Calculated properties

Q: What does HSE06 ΔSCF give for the mean line of the regular Si atoms inside the amorphous SiO2 in a stack of SiO2 on Si(111) (model 2) (remark: one small model of the interface; the frozen core made Si's shifts 12% too large in test molecules; includes this model's interface dipole)?
A: The Si 2p binding energy shift relative to the average inside the Si layer is 4.01 eV.